Calculated properties

Formula	Symmetry	Case	Method	Energy relative to the unstrained cell [meV/atom]	Mean in-plane stress, positive in tension [GPa]
CuAgZnSiSTe3	P1, no. 1	(001) biaxial strain, ε_∥ = +1.6%, ε_⊥ = 0	GGA-PBEsol	4.819	1.858